DFT results

With r2SCAN+rVV10, we obtain for the (10-1) surface of BeB2CN4 [Cm] (remark: may be polar) a surface energy γ of 2.20 J/m². With DFT (r2SCAN), we obtain for a tetragonal CdO4Sb2(210) slab [P42/mbc, #135] a surface energy γ of 0.41 J/m². With r2SCAN+U, we obtain for an orthorhombic Al2NiO4(001) slab [Imma, #74] (remark: may be polar) a surface energy γ of 2.01 J/m². With DFT (r2SCAN), we obtain for a triclinic Al6O12Te(101) slab [P-1, #2] (remark: may be polar) a surface energy γ of 1.67 J/m². With DFT (r2SCAN), we obtain for a rhombohedral Fe6LaNi2Sb24Tl(01-12) slab [R-3, #148] (no spin) (remark: may be polar) a surface energy γ of 0.94 J/m². With r2SCAN+rVV10, we obtain for a monoclinic B5GeSi(31-1) slab [C2, #5] (remark: may be polar) a surface energy γ of 2.48 J/m². With r2SCAN+rVV10, we obtain for a monoclinic Ag2Sn2Te3(11-1) slab [P21/c, #14] (remark: perhaps lowered by a distortion) a surface energy γ of 0.34 J/m². Calculations on a trigonal Cu2Te2V(01-12) slab [P-3m1, #164] with r2SCAN+rVV10 yield a surface energy γ of 0.46 J/m².